Computed values

We ran r²SCAN on HSE06 geometries on the H_i–C_Al complex in corundum (Al2O3) (charge -1, spin 1/2, about C1 symmetry, nucleus: O with 3 Al at 1.75 to 1.83 Å, 2.31 Å from the atom with the most spin) (remark: this charge is never the stable one; in a test radical the isotropic part was over 25% off the all-electron value) and found that its isotropic ¹⁷O hyperfine coupling a is -44.2 MHz and its axial ¹⁷O hyperfine coupling b (A∥ = a + 2b) is -11.0 MHz.
When neodymium-doped Hf0.5Zr0.5O2 in the polar Pca2_1 phase, Nd on 18.8% of cation sites with compensating V_O on 4.69% of O sites (zero pressure, single Hf13Zr13Nd6O61 SQS realization, uniform (no nucleation or domain walls) switching through the tetragonal phase) is calculated with HSE06 on r²SCAN+rVV10 geometries (remark: not checked against measurements; the polar phase is strongly distorted; the tetragonal structure is distorted; the reversed state isn't stable), the barrier to reach the tetragonal phase is 7.4 meV per formula unit.
When a Zn atom (bonded to 4 O; 3.32 Å from the defect) at an O vacancy holding two H (charge +2; as one H on metal and a hydroxyl; the missing O was bonded to 4 Zn; nearest metals Zn at 2.0 Å, Zn at 2.3 Å, Zn at 2.3 Å, Zn at 2.3 Å and Zn at 3.5 Å) in amorphous oxide with a metal composition of In:Ga:Zn = 1:1:4 is calculated with LAK on r²SCAN geometries (remark: such values missed their lab check; a learned potential made the glass), the quadrupole coupling C_Q of ⁶⁷Zn is 34.5 MHz.
When a Pd_Si center in zinc-blende Si0.5Ge0.5 (F-43m, #216) (alloy with ordered site occupancies, energetically preferred defect structure taken separately for each charge) is calculated with r²SCAN (remark: the spin is unsure; not checked against measurements), the relaxation volume (charge -1, Fermi level at the valence band top) is 1.2 Å³, the relaxation volume (charge -1, Fermi level at the conduction band bottom) is 4.0 Å³, the slope of the formation energy with tensile biaxial strain in the (001) plane (charge -1, Fermi level at the valence band top, minimum over orientations) is -121 meV/%, the slope of the formation energy with tensile biaxial strain in the (001) plane (charge -1, Fermi level at the valence band top, maximum over orientations) is 49 meV/%, the slope of the formation energy with tensile strain under uniaxial stress along [110] (charge -1, Fermi level at the valence band top, minimum over orientations) is -108 meV/% and the slope of the formation energy with tensile strain under uniaxial stress along [110] (charge -1, Fermi level at the valence band top, maximum over orientations) is 24 meV/%.
When a Ga atom (with a share of the trapped electrons; neighbours O at 1.88, 1.92 and 1.93 Å; nearest metal Ga at 2.57 Å; 1.58 Å from the defect) at an O vacancy (charge 0; the missing O was bonded to 3 Ga; nearest metals Ga at 1.6 Å, Ga at 1.7 Å, Ga at 2.4 Å, Ga at 2.8 Å and Zn at 3.1 Å) in amorphous ternary oxide containing gallium and zinc in a mole ratio of 2 to 1 is calculated with r²SCAN (remark: not checked against measurements; a learned potential made the glass; includes a lasting rearrangement of the glass; with the core hole its sign may differ), the initial-state Ga 1s binding-energy shift (relative to its element's mean in the defect-free film) is -0.64 eV and the initial-state Ga 1s binding-energy shift (relative to the same atom without the defect) is -0.33 eV.
We ran vdW-DF2 on AlCl3 adsorbed on Mo(110)-(2×1)-O with 0.5 ML O in threefold hollows (coverage 0.89 per nm², reacted: split into AlCl2 (on O) and Cl (on Mo), 1 Al-Cl bond opened) (remark: not checked against measurements; counts from the monomer, though the vapour can be largely dimers; other products may be lower) and found that its reactive adsorption energy from the gas (negative if exothermic) is -2.13 eV.
We ran CCSD(T)//ωB97X-D3(BJ) on the gas-phase reaction Al(CH3)3 + HOSiH2OSiH2OH → Al(OSiH2OSiH2OH)(CH3)2 + CH4 (second reactant: a molecular model of a pair of neighbouring silanols; surface modeled: silica) (remark: not checked against measurements; the new group bends back onto the metal, which a surface may not allow) and found that its reaction enthalpy at 298 K is -232.6 kJ/mol.
When an In atom (bonded to 5 O; 3.19 Å from the defect) at interstitial H (charge +1; as a hydroxyl; nearest metals Ga at 2.4 Å, Zn at 2.6 Å, Ga at 3.2 Å, In at 3.2 Å and Ga at 3.4 Å) in a-InGaZnO4 (low density, 4.75 g/cc) is calculated with r²SCAN (remark: not checked against measurements; a learned potential made the glass; includes a lasting rearrangement of the glass; without the cell's charged background, about 0.2 eV higher per unit of positive charge; with the core hole its sign may differ), the initial-state In 1s binding-energy shift (relative to its element's mean in the defect-free film) is -0.34 eV and the initial-state In 1s binding-energy shift (relative to the same atom without the defect) is -0.02 eV.
When the gas-phase dissociative electron attachment e⁻ + MgEtCl → MgCl⁻ + C2H5 is calculated with ωB97M-V//ωB97X-D3(BJ) (remark: not checked against measurements), the thermochemical threshold energy at 0 K is 0.87 eV.
When wurtzite Al0.67Sc0.33N with Ca on 2.08% of the cation sites and O on 2.08% of the anion sites (stress-free, one quasi-random Al31Sc16CaN47O cell, uniform polarization reversal through the layered hexagonal structure) is calculated with r²SCAN+rVV10, the volume per cation site (at the transition state) is 22.23 Å³, the c/a ratio (at the transition state) is 1.291 and the calculated band gap (at the transition state) is 2.14 eV.
When MoS2 (4 layers, stacked AbA BcB CaC AbA) (stacking listed bottom to top, anions in uppercase) is calculated with r²SCAN+rVV10 (remark: not checked against measurements), the mean electrostatic potential at layer 2's atoms minus layer 1's (from the bottom) is -46.9 mV, the electron transfer upward from layer 1 to layer 2 is 1.68 ×10¹² cm⁻², the mean electrostatic potential at layer 3's atoms minus layer 2's (from the bottom) is -56.2 mV, the electron transfer upward from layer 2 to layer 3 is 1.76 ×10¹² cm⁻², the mean electrostatic potential at layer 4's atoms minus layer 3's (from the bottom) is -62.4 mV and the electron transfer upward from layer 3 to layer 4 is 1.78 ×10¹² cm⁻².
When antipolar Pbca-ZrO2 with 6.25% of the host cations replaced by silicon (on a (111) polar-phase template at +2% epitaxial strain, in its own energetically favored orientation, one Zr30Si2O64 quasirandom configuration) is calculated with r²SCAN+rVV10, the effective coordination number of Si is 4.3, the mean bond length of Si is 1.723 Å, the effective coordination number of Zr is 6.7, the mean bond length of Zr is 2.159 Å, the effective coordination number of O is 3.1 and the mean bond length of O is 2.103 Å.